| compound | symmetry | case | method | remark | highest zone-center phonon frequency [cm⁻¹] |
|---|---|---|---|---|---|
| HgZn3S2Se2 | #6 | - | PET-MAD-S 1.6 (machine-learned potential) | without LO-TO splitting | 315 |
| chalcopyrite silver indium sulfide | - | uniaxial strain ∥ [100]: +2%, transverse dimensions constant | r2SCAN | without LO-TO splitting | 317 |
| YNbS4 | #88 | - | PBEsol | without LO-TO splitting | 412 |
| PbZnTe2 | P-4m2 | - | WC | without LO-TO splitting | 177 |
| Hf4GeSn3 | P-43m | on the lattice of Pb4GeSn3 | HSE06 | without LO-TO splitting | 166 |
| Ta2WCu | #225 | - | EAM (force field) | without LO-TO splitting | 195 |
| ScNbO4 | F-43m | on the lattice of AlNbO4 | r2SCAN | without LO-TO splitting | 1239 |
| Ga5PAs4 | #119 | (001) in-plane biaxial strain of +1.6% | PET-MAD-S 1.6 (machine-learned potential) | without LO-TO splitting | 341 |